Computed values

Calculations on WPt5 [P-62m] (+3% uniaxial strain along [1-100], other dimensions held) with OFR2 yield a calculated bandgap energy of 0.00 eV.
Calculations on CaZn4SeTe4 [Imm2, no. 44] with DFT (r2SCAN) yield a CBM effective mass of 0.15 m_e.
Calculations on Ge2SiC [P-4m2, no. 115] (at 6 GPa) with SOGGA11 yield a volume per atom of 15.5 Å^3/atom.
Calculations on VRhSb [F-43m, no. 216] (at 2.5 GPa) with DFT (LDA) yield a magnetic moment per atom of 0.33 μB/atom.